SiO2 on polar-face Al0.25Ga0.75N, Al atom (bonded to 1 H at 1.73 Å and 4 N at 1.93 to 1.97 Å; bonded to the added H; 4.0 Å into the Al0.25Ga0.75N from the interface at the N face (000-1) of Al0.25Ga0.75N) at interstitial H (charge -1; 4.5 Å into the Al0.25Ga0.75N from the interface at the N face (000-1) of Al0.25Ga0.75N) in a stack / HSE06 ΔSCF (remark: atoms' shifts narrowly missed their lab check; one small model of the interface; the frozen core made Al's shifts 12% off in test molecules) / core-level Al 2p binding-energy shift (relative to the same atom without the defect) -0.70 eV
ordered Hf0.5Zr0.5O2 (space group Pc, no. 7), Al atom occupying a Zr lattice site next to an Y atom occupying a Hf lattice site, polar orthorhombic phase, Hf and Zr in alternate (001) planes, charge 0, atom: Al with 6 O at 1.84 to 2.08 Å, part of the defect / r2SCAN ΔSCF (remark: such values missed their lab check, which had only other elements) / core-level Al 2p binding-energy shift (relative to Al on Hf's site at charge -1) 0.16 eV / initial-state part of the Al 2p shift (relative to Al on Hf's site at charge -1) 0.07 eV / final-state (screening) part of the Al 2p shift (relative to Al on Hf's site at charge -1) 0.09 eV
rhombohedral AlLaO3 (space group R-3c, no. 167), Bi atom occupying an Al lattice site, charge +2, atom: Al with 6 O at 1.86 to 1.91 Å, 3.9 Å from the defect / PBEsol ΔSCF on r2SCAN geometries (remark: such values missed their lab check, which had only other elements) / core-level Al 2p binding-energy shift (relative to the perfect crystal) 0.23 eV
baddeleyite-type HfO2, Al atom occupying a Hf lattice site next to a Cu interstitial, charge +2, atom: Al with 6 O at 1.84 to 2.19 Å and 1 Cu at 2.52 Å, part of the defect / PBEsol ΔSCF on r2SCAN geometries (remark: such values missed their lab check, which had only other elements) / core-level Al 2p binding-energy shift (relative to Al on Hf's site at charge -1) 0.58 eV
Al2O3 on 4H-SiC(0001), Al atom (bonded to 5 O at 1.84 to 1.98 Å; 3.0 Å from the defect's centre; 1.7 Å into the amorphous Al2O3 from the interface at the Si face (0001) of 4H-SiC) at interstitial H (charge +1; 1.2 Å into the amorphous Al2O3 from the interface at the Si face (0001) of 4H-SiC) in a stack / PBEsol ΔSCF on HSE06 geometries (remark: atoms' shifts narrowly missed their lab check; one small model of the interface; the frozen core made Al's shifts 12% off in test molecules) / core-level Al 2p binding-energy shift (relative to the mean line inside the amorphous Al2O3 without the defect) 0.27 eV / initial-state part of the Al 2p shift (relative to the mean line inside the amorphous Al2O3 without the defect) 0.50 eV / final-state (screening) part of the Al 2p shift (relative to the mean line inside the amorphous Al2O3 without the defect) -0.23 eV
Al2O3/GaN(0001), Al atom (bonded to 1 H at 1.61 Å and 4 O at 1.83 to 1.99 Å; bonded to the added H; 4.7 Å into the amorphous Al2O3 from the interface at the Ga face (0001) of GaN) at interstitial H (charge -1; 4.2 Å into the amorphous Al2O3 from the interface at the Ga face (0001) of GaN) in a stack / r2SCAN ΔSCF on HSE06 geometries (remark: atoms' shifts narrowly missed their lab check; one small model of the interface; the glass has partly ordered; the frozen core made Al's shifts 12% off in test molecules) / core-level Al 2p binding-energy shift (relative to the mean line inside the amorphous Al2O3 without the defect) -1.04 eV
a-Al2O3/1L-MoS2 heterostructure, Al atom (bonded to 3 O at 1.71 to 1.86 Å and 1 S at 2.23 Å; bonded to the added S; 2.1 Å into the amorphous Al2O3 from the interface) at S on O's site (charge 0; 1.0 Å into the amorphous Al2O3 from the interface) in a stack / HSE06 ΔSCF on HSE06+D3(BJ) geometries (remark: atoms' shifts narrowly missed their lab check; one small model of the interface; the frozen core made Al's shifts 12% off in test molecules) / core-level Al 2p binding-energy shift (relative to the same atom without the defect) -0.29 eV